Computed values

C6H6* dissociation to cyclo[CCHCHCHCHCH]* and H* over Rh(100) by harmonic transition-state theory on r2SCAN+rVV10//rev-vdW-DF2 (remark: the same calculation in rev-vdW-DF2 missed its lab check on barriers) → log10(kf/s⁻¹) at 200 °C -0.2, log10(kf/s⁻¹) at 300 °C 2.1, log10(kf/s⁻¹) at 400 °C 3.7, log10 of the site-normalized backward rate constant in s⁻¹ at unit coverages, 300 °C 8.4, log10 of the fraction of gas-phase collisions with the surface that lead to reaction at 300 °C 0.0
antipolar orthorhombic (Pbca) ZrO2 with Ca on 6.25% of the cation sites and compensating vacancies on 3.12% of the O sites, clamped to the polar phase's (111) plane at +2% biaxial strain, in its own lowest orientation, one quasi-random Zr30Ca2O62 cell by r2SCAN+rVV10 → cell volume per cation 34.78 Å3, σin-plane, mean (+ tensile, − compressive) 5.8 GPa